Task: estimate the r2SCAN with HSE06 band edges result for Sn vacancy in Cu4SnP10 (R3m) (in the growth that favours it most) (remark: further charges may be stable).
Answer: formation energy for E_F in the middle of the band gap 2.26 eV

Task: estimate the r2SCAN with HSE06 band edges result for a Si vacancy (VSi) in X1-lanthanum monosilicate (at the defect's most favorable μ limit) (remark: further charges may be stable).
Answer: formation energy for E_F in the middle of the band gap 1.21 eV

Task: estimate the r2SCAN with HSE06 band edges result for a Li-for-Mg substitution (LiMg) in magnesium metagermanate (#61) (8c site at fractional coordinates (0.16, 0.12, 0.51), growth optimized for forming this defect) (remark: further charges may be stable).
Answer: formation energy for E_F in the middle of the band gap 0.87 eV

Task: estimate the r2SCAN with HSE06 band edges result for a Mg antisite on the Te site (MgTe) in MgTeO₄ (#13) (equilibrated with the crystal's decomposition phases) (remark: further charges may be stable).
Answer: formation energy for E_F in the middle of the band gap 6.36 eV

Q: What does r2SCAN with HSE06 band edges give for interstitial S (Sᵢ) in strontium thiocyanate (#15) (equilibrated with the crystal's decomposition phases)?
A: The formation energy for E_F in the middle of the band gap is 1.53 eV.

Task: estimate the r2SCAN with HSE06 band edges result for a Ga vacancy (VGa) in GaMg₂PN₄ (#31) (at the defect's most favorable μ limit).
Answer: formation energy for E_F in the middle of the band gap 5.41 eV

Q: What does r2SCAN with HSE06 band edges give for Si on Al's site in Y4Al2O9 (P21/c) (site 4e at 0.46 0.17 0.12, in the growth that favours it most) (remark: further charges may be stable)?
A: The formation energy for E_F in the middle of the band gap is -1.37 eV.

Q: What does r2SCAN+rVV10 with HSE06 band edges give for a Ni-for-Zn substitution (NiZn) in Zn₂TeSe (#122) (at the defect's most favorable μ limit)?
A: The formation energy for E_F in the middle of the band gap is 0.68 eV.

Task: estimate the r2SCAN with HSE06 band edges result for an Au antisite on the Ba site (AuBa) in Au₂Sr₄BaO₈ (#139) (at the defect's most favorable μ limit) (remark: further charges may be stable).
Answer: formation energy for E_F in the middle of the band gap 2.44 eV

Q: What does r2SCAN with HSE06 band edges give for a Co-for-In substitution (CoIn) in In₂Ca₃Si₃O₁₂ (#230) (at the defect's most favorable μ limit) (remark: further charges may be stable)?
A: The formation energy for E_F in the middle of the band gap is 0.71 eV.

Q: What does r2SCAN with HSE06 band edges give for a Hg vacancy (VHg) in Hg₃Cu₆As₄S₁₂ (#146) (at the defect's most favorable μ limit)?
A: The formation energy for E_F in the middle of the band gap is 0.11 eV.

Task: estimate the r2SCAN with HSE06 band edges result for interstitial H (Hᵢ) in orthorhombic lanthanum yttriate (at the defect's most favorable μ limit) (remark: further charges may be stable).
Answer: formation energy for E_F in the middle of the band gap 1.19 eV